We ran r²SCAN+rVV10 on triclinic Al(OH)F2·H2O (space group P-1) and found that its mass density is 2.47 g cm⁻³, its energy relative to competing phases is 58 meV/atom and its cohesive energy of the solid is 4.50 eV atom⁻¹. We ran r²SCAN+rVV10 on monoclinic Sb2Te2S (space group P2_1/m) and found that its mass density is 5.54 g cm⁻³, its energy relative to competing phases is 18 meV/atom and its cohesive energy of the solid is 2.91 eV atom⁻¹. When NaW2O6 (space group P-4m2) is calculated with DFT (r2SCAN), the mass density is 5.95 g cm⁻³, the energy relative to competing phases is 153 meV/atom, the cohesive energy of the solid is 5.97 eV atom⁻¹ and the total DOS at the Fermi energy is 0.13 per eV per atom. We ran DFT (r2SCAN) on tetragonal MnIr3Pt2Cu2 (space group P4mm) and found that its mass density is 17.33 g cm⁻³, its energy relative to competing phases is 72 meV/atom, its cohesive energy of the solid is 5.65 eV atom⁻¹ and its total DOS at the Fermi energy is 0.64 per eV per atom.